DFT results

1. ordered InTe₀.₅S₀.₅, isolated sheet: r²SCAN (remark: doubtful: it includes the strain energy of another functional's geometry) energy of mixing from InS and InTe as such sheets 4.942 meV/atom